DFT results

crystal  symmetry  case  theory  remark  result
Ba$_2$Bi$_2$O$_2$S$_3$  #12  (100) biaxial strain, ε$_∥$ = -2.25%, ε$_⊥$ = 0  PBEsol  -  lowest optical-branch frequency at the BZ center (negative for an imaginary mode) 54.01 cm⁻¹; average ε$_∞$ 8.149; n$_∞$ (orientational average) 2.855
chalcopyrite CuInS$_2$  -  ε$_{biax}$ = +3% in the (001) plane  HSE06  -  lowest optical-branch frequency at the BZ center (negative for an imaginary mode) 69.76 cm⁻¹
In$_2$PSb  #156  -  PET-MAD-S 1.6 (machine-learned potential)  -  lowest optical-branch frequency at the BZ center (negative for an imaginary mode) 25.23 cm⁻¹
VPtO4  I41md  -  HSE06  not the ground state  lowest optical-branch frequency at the BZ center (negative for an imaginary mode) 152.2 cm⁻¹
LaOsSi$_3$  #107  -  PET-OMat-S (machine-learned potential)  -  lowest optical-branch frequency at the BZ center (negative for an imaginary mode) 112.4 cm⁻¹
HfPtNi2  P4/mmm  -  BEEF-vdW  -  lowest optical-branch frequency at the BZ center (negative for an imaginary mode) 106.2 cm⁻¹
β-Cu$_2$HgI$_4$  #121  -1.5% uniaxial deformation along [001]  HSE06  -  lowest optical-branch frequency at the BZ center (negative for an imaginary mode) 38.97 cm⁻¹
Ca$_3$NbO$_9$Sn$_2$  #164  -  HISS  doubtful: the run may have ended in a false, metastable or unconverged electronic or spin state  lowest optical-branch frequency at the BZ center (negative for an imaginary mode) -191.8 cm⁻¹
monoclinic Cu$_2$GeS$_3$  -  ε$_{biax}$ = +1.5% in the (001) plane  PBEsol  -  lowest optical-branch frequency at the BZ center (negative for an imaginary mode) 65.07 cm⁻¹
TiNbAl4  F-43m  -  MACE-MPA-0 (machine-learned potential)  -  lowest optical-branch frequency at the BZ center (negative for an imaginary mode) 105.8 cm⁻¹
Ag$_2$Y  #139  -  r²SCAN  -  lowest optical-branch frequency at the BZ center (negative for an imaginary mode) 102.3 cm⁻¹; basal-plane resistivity due to electron-phonon scattering at room temperature 10.99 μΩ·cm; phonon-limited resistivity along the c axis at room temperature 11.37 μΩ·cm; electron-phonon coupling strength λ 0.190; electronic MFP λ$_e$ (T = 300 K) 16.07 nm
Ge$_5$Pb$_3$  #38  -  HSE06  -  lowest optical-branch frequency at the BZ center (negative for an imaginary mode) 26.70 cm⁻¹
AgGe$_2$PtSr  #119  -  SevenNet-0 (machine-learned potential)  -  lowest optical-branch frequency at the BZ center (negative for an imaginary mode) -31.56 cm⁻¹
Gd3RhZn2  P4/mmm  -  PBEsol  -  lowest optical-branch frequency at the BZ center (negative for an imaginary mode) 48.87 cm⁻¹
Ga$_2$Mg$_3$Rh  #71  -  r²SCAN  -  lowest optical-branch frequency at the BZ center (negative for an imaginary mode) 81.00 cm⁻¹
NbNi  #11  -  PET-OMat-S (machine-learned potential)  -  lowest optical-branch frequency at the BZ center (negative for an imaginary mode) 110.5 cm⁻¹
GePb2Te3  P-3m1  at 6 GPa  PBEsol  -  lowest optical-branch frequency at the BZ center (negative for an imaginary mode) 61.66 cm⁻¹
Cs6OPo2  P-3m1  -  r²SCAN  -  lowest optical-branch frequency at the BZ center (negative for an imaginary mode) 24.23 cm⁻¹; average ε$_∞$ 4.294; n$_∞$ (orientational average) 2.072
AgF$_8$LaSr$_2$  #139  -  PET-MAD-S 1.6 (machine-learned potential)  -  lowest optical-branch frequency at the BZ center (negative for an imaginary mode) 80.86 cm⁻¹
Pd$_3$W  #139  +1% uniaxial deformation along [110]  PET-OMAD-S (machine-learned potential)  -  lowest optical-branch frequency at the BZ center (negative for an imaginary mode) 122.9 cm⁻¹
NbPd$_2$Sn  #225  -  MACE-MPA-0 (machine-learned potential)  -  lowest optical-branch frequency at the BZ center (negative for an imaginary mode) 102.6 cm⁻¹
Au3Zn  P-6m2  -  optB88-vdW  -  lowest optical-branch frequency at the BZ center (negative for an imaginary mode) 48.73 cm⁻¹
KInSe  Cmcm  on the lattice of KAuSe  HSE06  -  lowest optical-branch frequency at the BZ center (negative for an imaginary mode) -82.62 cm⁻¹
CdPb$_2$Se$_4$Sn  #160  uniaxial strain ∥ [0001]: +1.6%, transverse dimensions constant  r²SCAN  -  lowest optical-branch frequency at the BZ center (negative for an imaginary mode) 31.41 cm⁻¹